Simulation summary

r2SCAN meta-GGA gives YPd₂Si₂ (space group I4/mmm) a dω/dP of the highest-frequency phonon of 7.5 cm-1/GPa, a −d ln ω_max/d ln V of 2.37, a lowest Grüneisen parameter among modes from 50 cm-1 upward of 1.3 and a bulk modulus of 139 GPa.